In2Al (#12) | PBEsol | density of states within about 0.2 eV of the Fermi level: 0.441 states/eV per atom
FeSi (#221), -2% biaxial strain in the (111) plane | MS0 | density of states within about 0.2 eV of the Fermi level: 0.093 states/eV per atom | energy relative to the unstrained cell: 11.08 meV/atom | mean in-plane stress, positive in tension: -9.545 GPa
Al2LaZn3 (#191) | M06-SX | density of states within about 0.2 eV of the Fermi level: 0.327 states/eV per atom
CaIr2SiSn (#107) | PBEsol | density of states within about 0.2 eV of the Fermi level: 0.303 states/eV per atom | shear modulus (Hill average): 66.44 GPa | Young's modulus (Hill average): 169.1 GPa | elastic constant C11: 225.3 GPa | elastic constant C12: 96.17 GPa | elastic constant C13: 77.44 GPa
Cd3Sn (#221) | LDA (remark: doubtful) | density of states within about 0.2 eV of the Fermi level: 0.440 states/eV per atom | mean Fermi velocity: 11.91 10⁵ m/s
AuAgSn (#216) | LDA | density of states within about 0.2 eV of the Fermi level: 0.360 states/eV per atom | mean Fermi velocity: 11.39 10⁵ m/s | shear modulus (Hill average): 5.75 GPa | Young's modulus (Hill average): 16.92 GPa | elastic constant C11: 106.4 GPa | elastic constant C12: 100.1 GPa
AuMgBi (#12), on the lattice of AgMgBi | PBEsol | density of states within about 0.2 eV of the Fermi level: 0.314 states/eV per atom
Nb2TiSiC4 (#156) | vdW-DF3-opt1 | density of states within about 0.2 eV of the Fermi level: 0.490 states/eV per atom
CuPb2P3 (Imm2) | LDA | density of states within about 0.2 eV of the Fermi level: 0.186 states/eV per atom
Zr2N (#166) | BLYP | density of states within about 0.2 eV of the Fermi level: 0.777 states/eV per atom | mean Fermi velocity: 3.602 10⁵ m/s
Si2CGe (#115), at 7.5 GPa | PBEsol | density of states within about 0.2 eV of the Fermi level: 0.225 states/eV per atom | mean Fermi velocity: 5.826 10⁵ m/s | Drude plasma energy (mean over directions): 4.059 eV | Drude plasma energy (in the basal plane): 4.512 eV | Drude plasma energy (along c): 2.954 eV | resistivity times mean free path, ρλ (mean over directions): 19.61 10⁻¹⁶ Ω m²
LaYMn2Os2P4 (#21) | SCAN | density of states within about 0.2 eV of the Fermi level: 0.521 states/eV per atom
TiGaSi (Cmcm) | r2SCAN | density of states within about 0.2 eV of the Fermi level: 0.483 states/eV per atom | Drude plasma energy (mean over directions): 4.498 eV | resistivity times mean free path, ρλ (mean over directions): 13.30 10⁻¹⁶ Ω m²
Ta2W4Mo (R-3m) | PBEsol | density of states within about 0.2 eV of the Fermi level: 0.395 states/eV per atom
Mg5Au3 (Cmmm) | HISS | density of states within about 0.2 eV of the Fermi level: 0.264 states/eV per atom
CuAl2-type AgIn2, -1.5% biaxial strain in the (110) plane | TM | density of states within about 0.2 eV of the Fermi level: 0.388 states/eV per atom | energy relative to the unstrained cell: 1.240 meV/atom | mean in-plane stress, positive in tension: -0.767 GPa